First-principles data

Formula  Space group  Case  Method  Remark  Change in relaxed work of separation per Re atom (bulk-to-surface segregation energy, negative if embrittling) [eV]  Relative change in relaxed work of separation with respect to the pure crystal [%]  Energy per unit cross-sectional area to cleave into two relaxed surfaces [J m⁻²]
TaN  P-6m2  cleavage through a sheet of Re on Ta sites in the (10-10) plane, WC-type structure, 2.95 Re per nm² or 1 per 4 primitive cells of the plane, neutral cell, cut between atomic planes 1.70 Å apart, with N outermost on one side and Ta on the other  r²SCAN+rVV10 on r²SCAN geometries  not checked against measurements; r2SCAN probably overstates the clean faces' magnetism; the clean faces are a reconstruction, which may need heat to form  -1.03  -9.9  4.45